DFT results

Q: What does SevenNet-0 (machine-learned potential) give for LaAgIn5 (P4/mmm, no. 123)?
A: The formation energy is -0.31 eV atom⁻¹.